First-principles data

formula	case	method	remark	decades of uptake selectivity, TiN(100) over Si₃N₄, at 350 °C
clean TiN(100) slab versus an a-Si₃N₄ slab with mixed termination (4.3 NH₂ + 4.3 NH per nm²)	initial uptake of bis(ethylcyclopentadienyl)ruthenium after the inhibitor N,N-dimethylaniline (100 Pa; a layer with a one-molecule gap in each cell wherever it stays), gas-phase precursor at a pressure of 10 Pa	transition-state theory on r2SCAN+rVV10 (no better than guessing on published processes)	this method missed its lab check on sticking probabilities; first steps on ideal surfaces, not a film's selectivity; one patch of a glass that a learned potential made; the slab has a lower form; this approach missed its lab check on selectivity	4.3